DFT results

When the Ni3Te2Se4 (201) surface (C2/m, #12) (top layer a half layer of Se, then Te and, on the other side, top layer a half layer of Se, then Se) is calculated with r2SCAN, the surface energy γ̄ (mean of top and bottom surfaces) is 0.38 J/m2 and the isotropic part of the mean tensile surface stress is 1.6 N/m.

We ran r2SCAN on the full-Heusler Ni2HfSn (111) surface (top layer Ni, then Sn) and found that its work function is 4.07 eV.